Calculated properties

At the r²SCAN+U+rVV10 level, ZnMoO4 (P2/c) shows a theoretical density of 5.79 g/cm3 and an E_hull (compound itself excluded from the hull) of -64 meV atom⁻¹. In experiments on ZnMoO4 (P-1), the density is 4.34 g/cm³.

According to r²SCAN+rVV10, AlPS4 (P-42c, No. 112) has a theoretical density of 2.15 g/cm3, an E_hull (compound itself excluded from the hull) of -16 meV atom⁻¹ and a cohesive energy of 3.94 eV per atom.

According to r²SCAN+rVV10, PdAlTe2 (R-3m, No. 166) has a theoretical density of 6.63 g/cm3, an E_hull (compound itself excluded from the hull) of 168 meV atom⁻¹, a cohesive energy of 3.67 eV per atom and a density of states at the Fermi level of 0.46 per eV per atom.

According to r²SCAN+rVV10, LiGe3P3 (I4/m) has a theoretical density of 3.25 g/cm3, an E_hull (compound itself excluded from the hull) of 79 meV atom⁻¹ and a cohesive energy of 3.62 eV per atom.